Computed values

When LiGaSTe in Cc is calculated with SevenNet-l3i5 (machine-learned potential), the V/N is 25.5 Å^3/atom. We ran EAM (force field) on ordered Ti3Mo0.5W0.5Co2 in I4/mmm and found that its V/N is 15.1 Å^3/atom.